Within rev-vdW-DF2, W grown pseudomorphically on Ag(111) (remark: the same calculation in r2SCAN+rVV10 missed its lab check on wetting) is found to have an energy per atom to add monolayer 1 from the unstrained bulk metal (negative if it wets) of 2.10 eV, an energy per atom to add monolayer 2 from the unstrained bulk metal of -0.12 eV, an energy per atom to add monolayer 3 from the unstrained bulk metal of 0.45 eV, a change in surface energy from the first monolayer, against the bulk metal of 4.60 J/m², a binding energy per atom of the first monolayer against free atoms (positive if bound) of 6.63 eV and an energy per atom to bury the first monolayer under the substrate's top layer of -0.52 eV.